Formula & Symmetry & System & Theory & Result \\
\hline
Cu$_{2}$TaNiS$_{4}$ & P-42m, #111 & - & r2SCAN+rVV10 & density 5.15 g/cm³; energy above competing phases 70 meV/atom; cohesive energy 4.88 eV/atom; states at Fermi level 0.05 per eV per atom \\
Ca$_{4}$VO$_{5}$ & R-3m, #166 & - & DFT (r2SCAN) & formation energy -3.00 eV per atom \\
CuHfSnO$_{5}$ & Cmc2$_{1}$, #36 & - & r2SCAN+rVV10 & density 6.97 g/cm³; energy above competing phases 158 meV/atom; cohesive energy 5.79 eV/atom \\
LuCr2Ga4 & I4/mmm & (101) surface & DFT (PBEsol) & surface energy 1.41 J/m² \\
BaYNiO$_{4}$ & Pnma, #62 & - & hybrid DFT (HSE06) & formation energy -2.50 eV per atom \\
MnSn2 & I4/mcm & - & PBEsol+DMFT at 600 K with a fixed double counting, paramagnetic & paramagnet's gap by DMFT 0.0 eV; largest instantaneous local moment along one axis by DMFT 3.22 μB; paramagnet's largest lasting local moment along one axis by DMFT 2.90 μB \\
CoSn$_{2}$O$_{2}$F$_{3}$ & P2$_{1}$/c, #14 & - & r2SCAN+U+rVV10 & largest atomic moment 2.63 μB; magnetisation 0.00 T; lead of parallel spins over the best other order -10 meV per magnetic atom \\
Mn2TiGe & Fm-3m & double counting: fixed, bands: r2scan, kelvin: 600 & r2SCAN+DMFT at 600 K with a fixed double counting, paramagnetic & paramagnet's gap by DMFT 0.0 eV; paramagnet's largest lasting local moment along one axis by DMFT 1.07 μB; largest instantaneous local moment along one axis by DMFT 2.22 μB \\